PBEsol ΔSCF on r2SCAN+rVV10 geometries gives a P atom (bonded to 3 Cl, and to Ir of the surface) of intact adsorbed PCl3 on bare Ir(111) slab (0.98 nm⁻² coverage) (remark: not checked against measurements; at best metastable, as a reacted form is lower) a work-function-corrected P 2p3/2 binding energy shift vs. P with 3 bonded Cl neighbours in PCl3 vapour (Φ of the adsorbate-free surface added) of -1.85 eV.
RPBE gives Y at the Σ5 symmetric tilt grain boundary with [001] tilt axis and (310) GB plane in bcc Mo (solute coverage of one atom per 0.78 nm²) (remark: the same calculation in r2SCAN missed its lab check) a segregation energy at the most stable site, relative to a substitutional site in bulk Mo (negative = favorable segregation) of -1.02 eV.
r2SCAN predicts that polar orthorhombic (Pca21) HfO2 with Lu on 6.25% of the cation sites and compensating vacancies on 1.56% of the O sites ((111) film at +2% biaxial strain, one quasi-random Hf30Lu2O63 cell, uniform polarization reversal with oxygen crossing the cation planes, through Pbcm) (remark: not checked against measurements) has a polarization switching barrier of 190.3 meV per formula unit, a ΔE between final and initial polarization states, E_final − E_initial, with dopants kept on their original sites of -3.2 meV per formula unit and a ferroelectric polarization Ps along c, half of the total reversal 2P_s of 71.7 μC/cm2.
r2SCAN predicts that interstitial As at the Frank partial of interstitial type in elemental silicon (Si) (space group Fd-3m) (Burgers vector 1/3⟨111⟩, line along ⟨110⟩, fault plane (111), core structure: 5/7 ring, with every atom fourfold, one defect per 15.4 Å of line) (remark: not checked against measurements) has a bulk defect level (+3/0) above Ev of 0.16 eV and a bulk defect level (0/-1) above Ev of 0.51 eV.
RPBE//rev-vdW-DF2 predicts that Rh(hfac)(CO)2* → Rh(CF3C(O)CC(CF3)O)(CO)2* + H* on Rh(211) with 5.6 Al atoms nm⁻² preadsorbed (1.78 nm² cell, hfac: hexafluoroacetylacetonate) (remark: the barrier may be too low, as DFT didn't follow the whole path; it binds differently on the clean surface) has a ΔΔE_TS (covered − clean, each vs. gas phase) of -0.47 eV.
r2SCAN predicts that a Ga atom (bonded to 4 O; to 5 O without the defect; 3.01 Å from the defect) at interstitial H (charge +1; as a hydroxyl; nearest metals In at 2.5 Å, Ga at 2.7 Å, In at 2.7 Å, In at 2.8 Å and Ga at 2.9 Å) in amorphous indium-gallium oxide (1:1 In:Ga) (remark: such values missed their lab check; a learned potential made the glass; the sign means little, as η is near 1) has a nuclear quadrupole coupling constant C_Q of ⁷¹Ga of 30.5 MHz and a quadrupolar asymmetry parameter ηQ of 0.93.
ωB97M-V//ωB97X-D3(BJ) gives the gas-phase dissociation CoCp(CO)(py)⁺ → CoCp(CO)⁺ + pyridine (py: pyridine) (remark: not checked against measurements; a ground state's spin is unsure) a ΔE of dissociation at 0 K of 2.33 eV.
HISS + transition-state theory with a kT/h prefactor gives an O vacancy in the interfacial region of orthorhombic Hf0.5Zr0.5O2(100) on amorphous SiO2 (5.9 Å into the orthorhombic Hf0.5Zr0.5O2 from interface 1, total charge +2, reaction: H in the O vacancy + H on a nearby anion → the vacancy + H2) (remark: one path at one site in one model; the reactants have a lower arrangement; not checked against measurements) an order of magnitude, log10(k/s⁻¹), of the forward rate with zero-point vibrational energy correction at 125 °C of 0.8 and an order of magnitude, log10(k/s⁻¹), of the forward rate with zero-point vibrational energy correction at 400 °C of 6.0.
r2SCAN predicts that interstitial C in monoclinic ZrO2 (space group P21/c) (net spin 1 μB at charge -3 and 0 μB at charge -4, in a metastable form at charge -3) (remark: one charge is never the lowest (negative U); the same atoms are lower as another defect) has a generalised configuration coordinate offset ΔQ between the -3 and -4 charge states of 5.77 amu^½ Å and a ΔR_max between charge states -3 and -4 of 0.49 Å.
rev-vdW-DF2 predicts that adsorbed SiH2Cl2 on the Si-terminated CoSi2(111) slab with a preadsorbed acac coverage of 3.4 nm⁻² (1.49 nm² cell, acac: acetylacetonate) (remark: this method missed its lab check on clean surfaces; the surface itself rearranges; the layer rearranges into a lower form than its reference; an adsorbed state may be short-lived; the layer has a lower arrangement that the search missed) has an adsorption energy E_ads (negative = bound) of -0.24 eV.
r2SCAN gives a Co atom occupying a Dy lattice site in dysprosium(III) oxide (Dy2O3) (space group Ia-3) (lattice site of multiplicity 8 and Wyckoff letter a, bonded to 6 O, bond lengths averaging 2.28 Å) a number of unpaired non-4f electrons (q = +2) of 2, a number of unpaired non-4f electrons (q = +1) of 1, a number of unpaired non-4f electrons (q = 0) of 4, a number of unpaired non-4f electrons (q = -1) of 3 and a number of unpaired non-4f electrons (q = -2) of 2.
ωB97X-D3(BJ) predicts that the gas-phase protolysis ScCp2Cl + HI → ScCpClI + CpH has a Sc–C bond distance (reacting bond, first reactant) of 2.44 Å, a Mayer bond order of the first reactant's reacting scandium–carbon bond of 1.82, a net charge on the Sc atom in reactant 1 by Hirshfeld partitioning of 0.44 e, a r(H-I) for the reacting bond of reactant 2 of 1.61 Å and a H–I Mayer bond order in the second reactant (reacting bond) of 0.99.
DD-PBE0 on HSE06 geometries predicts that an Ir atom occupying an Al lattice site in sapphire (aluminium oxide) (charge -2, spin 1, about C3 symmetry, nucleus: Al with 6 O at 1.91 to 1.93 Å, 2.7 Å from the atom with the most spin) (remark: this charge is never the stable one) has a ²⁷Al nuclear quadrupole coupling constant (NQCC) of 1.82 MHz and a Voronoi spin population of the atom of -0.004 electrons.
LAK on r2SCAN geometries predicts that Ga-site-doped GaSb (F-43m) with 2.7×10²⁰ C atoms per cm³ (1.56% of that sublattice) (non-SOC calculation, ordered array of charge-neutral dopants, undoped r2SCAN+rVV10 cell parameters) (remark: not checked against measurements) has a host-core-aligned shift of the valence band maximum (VBM) with doping of -0.016 eV, a fraction of spectral weight preserved at the valence band edge of 98 % and a percentage contribution of carbon to the valence band maximum (VBM) of 0.3 %.
r2SCAN with HSE06 band edges + a polaron self-interaction correction predicts that Be on Si's site in ZrSiO4 (space group I41/amd) (remark: a charge may not be stable; such peaks were too low in GaN) has a vertical emission energy for radiative electron capture by the -1 state of 3.33 eV.
r2SCAN gives Al on Ga's site next to a vacancy of Zn in InGaZnO4 (space group P2/m) (with its cations ordered, net spin 1 μB at charge +1 and 0 μB at charge 0) (remark: one charge is never the lowest (negative U); the spin is unsure; such energies were too low in their lab check) a vertical emission energy for radiative electron capture at charge state +1 of 0.18 eV and a vertical valence-band-to-defect transition energy, initial charge +1 of 1.61 eV.